Computed values

YLF (LiYF$_{4}$) by r2SCAN0 -> enthalpy of formation -4.16 eV per atom
monoclinic MnTeO$_{4}$ (P2/c, monoclinic) by r2SCAN+U -> bulk modulus B$_{0}$ 139 GPa